Computed values

Crystal  System  Theory  Remark  Result
cyclo[CH(SiH3)CHCHCHCH]* → cyclo[CH(SiH2)CHCHCHCH]* + H* on Si-terminated C54-TiSi2(111)  -  r2SCAN+rVV10//rev-vdW-DF2  not checked against measurements  reaction energy (each species adsorbed separately) -0.38 eV
melt-quenched amorphous InGaZnO4 (quench rate 3 K/ps)  Ga atom (neighbours O at 1.83, 1.84, 1.86 and 1.88 Å; nearest metal Zn at 2.99 Å; 3.95 Å from the defect) at an O vacancy (charge +1; the missing O was bonded to 2 Ga and 1 Zn; nearest metals Ga at 1.6 Å, Zn at 1.7 Å, Ga at 2.1 Å, Zn at 3.6 Å and Zn at 3.6 Å)  HSE06 on r2SCAN geometries  not checked against measurements; a learned potential made the glass; this method's Ga and In couplings were 30 to 70% too small in two measured radicals; the isotropic part lacks core polarization; this form is never the stable one in HSE06  isotropic ⁶⁹Ga hyperfine coupling 35.9 MHz; principal ⁶⁹Ga hyperfine value (smallest in size) 33.3 MHz; principal ⁶⁹Ga hyperfine value (middle in size) 33.6 MHz; principal ⁶⁹Ga hyperfine value (largest in size) 40.8 MHz